{"formula": "WO3", "sg": "Pbcn", "case": "at 8 GPa", "xc": "HSE06", "calculated smallest valence-to-conduction band gap at the same k-point [eV]": 2.967, "observed": "WO3 (P21/c) at ambient pressure: smallest direct gap = 3.5 eV (direct optical gap, photoelectrochemical)"}
{"formula": "rhombohedral AsIn2O6P", "sg": "R3m", "xc": "HSE06", "calculated smallest valence-to-conduction band gap at the same k-point [eV]": 3.779}
{"formula": "monoclinic Al7P6Sb", "sg": "Cm", "case": "+1.5% [010] uniaxial strain, lateral dimensions fixed", "xc": "r2SCAN", "calculated smallest valence-to-conduction band gap at the same k-point [eV]": 0.989}
{"formula": "monoclinic MgO4Sr", "sg": "C2", "case": "(100) plane strained biaxially by +1.5%", "xc": "TASK", "calculated smallest valence-to-conduction band gap at the same k-point [eV]": 4.710}
{"formula": "triclinic C24H18N6", "sg": "P-1", "case": "1 GPa", "xc": "HSEsol", "calculated smallest valence-to-conduction band gap at the same k-point [eV]": 0.527}
{"formula": "As2SO2", "sg": "C2", "case": "+3% biaxial strain in the (001) plane", "xc": "HSE12", "calculated smallest valence-to-conduction band gap at the same k-point [eV]": 4.370}
{"formula": "monoclinic Cl2HgO2Pb2", "sg": "C2/m", "xc": "r2SCAN+rVV10", "calculated smallest valence-to-conduction band gap at the same k-point [eV]": 2.710}
{"formula": "hexagonal KLiRbSb", "sg": "P-6m2", "xc": "r2SCAN", "calculated smallest valence-to-conduction band gap at the same k-point [eV]": 0.908}